First-principles data

Compound  Space group  Case  Theory  Calculated min. direct gap [eV]
ZnAl2O4 spinel  Fd-3m  +1.6% uniaxial strain along [001]  PBEsol+D3  3.956